Simulation summary

Task: estimate the PBEsol on HSE06 geometries result for the Fe_{Ga}–Ge_{Ga} pair in monoclinic Ga2O3 (+1 charge state, spin-5/2, at Ga sites with 4 and 6 O neighbors at average distances of 1.84 and 2.00 Å respectively, near-C1 symmetry).
Answer: total spin-up minus spin-down population of the Fe atoms 4.05 electrons, total spin-up minus spin-down population of the Ga atoms 0.06 electrons, total spin-up minus spin-down population of the Ge atoms 0.00 electrons and total spin-up minus spin-down population of the O atoms 0.88 electrons